Computed values

Crystal	System	Method	Remark	Result
α-cristobalite SiO2(101) surface with 4.9 single silanol groups per nm²	C atom (in C8H12Ir; bonded to H, 2 C and Ir; one of 4 alike) of the adsorbed product of the step O-H* + Ir(EtCp)(cod) → O-Ir(cod)* + EtCpH (cod = 1,5-cyclooctadiene), adsorbed at an areal density of 0.61/nm²	PBEsol ΔSCF on r²SCAN+rVV10 geometries	not checked against measurements; the product may have lower forms	core-level C 1s binding-energy shift (relative to C bonded to H, 2 C and Ir in gaseous Ir(EtCp)(cod), C-C 1.42 to 1.44 Å, C-Ir 2.28 Å) -0.03 eV
bare Mo(110)	C atom (in CH3; bonded to 3 H, and to 3 Mo of the surface) of reacted SiMe3F (split into C2H6FSi (on Mo) and CH3 (on Mo)), coverage 0.89 per nm²	r²SCAN ΔSCF on r²SCAN+rVV10 geometries	not checked against measurements; other products may be lower	core-level C 1s binding-energy shift (relative to C bonded to 3 H and Si in gaseous SiMe3F, after adding the adsorbate-free surface's work function) -1.34 eV; initial-state part of the C 1s shift (relative to C bonded to 3 H and Si in gaseous SiMe3F, after adding the adsorbate-free surface's work function) 2.11 eV; final-state (screening) part of the C 1s shift (relative to C bonded to 3 H and Si in gaseous SiMe3F, after adding the adsorbate-free surface's work function) -3.45 eV
fluorinated monoclinic HfO2(-111), with 18.3 F per nm²	C atom (bonded to 2 H, C and Zn; C-C 1.53 Å, C-Zn 1.92 Å) of intact adsorbed ZnEt2, coverage 0.76 per nm²	PBEsol ΔSCF on r²SCAN+rVV10 geometries	not checked against measurements; the surface is metastable, as it has a lower form; a bond of the surface opens	core-level C 1s binding-energy shift (relative to C bonded to 2 H, C and Zn in gaseous ZnEt2) -0.42 eV
β-Si3N4 (0001) with surface densities of 6.0 nm⁻² for OH and 6.0 nm⁻² for NH	C atom (bonded to 3 H and Al; one of 3 alike) of intact adsorbed AlMe3, adsorbed at an areal density of 0.67/nm²	r²SCAN ΔSCF on r²SCAN+rVV10 geometries	not checked against measurements; the surface is metastable, as it has a lower form	core-level C 1s binding-energy shift (relative to C bonded to 3 H and Al in gaseous AlMe3) -0.98 eV; initial-state part of the C 1s shift (relative to C bonded to 3 H and Al in gaseous AlMe3) 0.03 eV; final-state (screening) part of the C 1s shift (relative to C bonded to 3 H and Al in gaseous AlMe3) -1.01 eV